Calculated properties

Q: What does DFT-r2SCAN give for intermetallic TaNb₆Mo₂ (C2/m)?
A: The mean Bader basin volume (Ta) is 17.5 Å³, the mean Bader basin volume (Nb) is 16.9 Å³ and the mean Bader basin volume (Mo) is 18.9 Å³.

Q: What does DFT-r2SCAN give for intermetallic Ag₅ZnGa₂ (Pbam)?
A: The mean Bader basin volume (Ag) is 17.5 Å³, the mean Bader basin volume (Zn) is 13.7 Å³ and the mean Bader basin volume (Ga) is 15.6 Å³.

Task: estimate the DFT-r2SCAN result for intermetallic YIrZn₁₁ (C2/m).
Answer: mean Bader basin volume (Y) 15.9 Å³, mean Bader basin volume (Ir) 21.0 Å³ and mean Bader basin volume (Zn) 14.6 Å³

Task: estimate the DFT-r2SCAN result for intermetallic HfPd₆Cu₂ (C2/m).
Answer: mean Bader basin volume (Hf) 12.2 Å³, mean Bader basin volume (Pd) 16.1 Å³ and mean Bader basin volume (Cu) 12.0 Å³

Task: estimate the DFT-r2SCAN result for intermetallic PdIn₂ (I4/mcm).
Answer: mean Bader basin volume (Pd) 19.4 Å³ and mean Bader basin volume (In) 21.1 Å³

Q: What does r2SCAN+rVV10 give for PtIrTe₃ (platinum iridium telluride) (R3̄m)?
A: The mean Bader basin volume (Pt) is 19.7 Å³, the mean Bader basin volume (Ir) is 20.3 Å³ and the mean Bader basin volume (Te) is 26.2 Å³.

Task: estimate the DFT-r2SCAN result for CdGeAsP (Cc).
Answer: mean Bader basin volume (Cd) 22.1 Å³, mean Bader basin volume (Ge) 18.2 Å³, mean Bader basin volume (As) 28.6 Å³ and mean Bader basin volume (P) 26.3 Å³

Task: estimate the DFT-r2SCAN result for intermetallic Sr₂MgZn₃Ga₄ (P4̄m2).
Answer: mean Bader basin volume (Sr) 19.5 Å³, mean Bader basin volume (Mg) 7.4 Å³, mean Bader basin volume (Zn) 20.6 Å³ and mean Bader basin volume (Ga) 25.5 Å³